type-B CoSi2/Si interface with 1/3 ML B in plane 1 and a doping concentration of 2.5 × 10²⁰ cm⁻³ by VASP (PBE) -> Fermi-level depth (in the slab's own bands) 0.00 eV, log10 of ρc for the n-type contact -8.54 Ω cm², common logarithm of the p-contact specific contact resistance -9.10 Ω cm²